First-principles data

According to DFT (r2SCAN), missing O atom near the interface of amorphous SiO2 with amorphous InGaZnO4 (4.2 Å from interface 1 in a-InGaZnO4, coordinated by 1 Ga and 2 In) (remark: one site in one model; a metastable level in HSE06; the glass itself may hold the carrier; not converged with the cell's size; the same calculation in HSE06 missed its lab check) has a transition level above valence band of amorphous InGaZnO4 (+1/0) of 1.42 eV.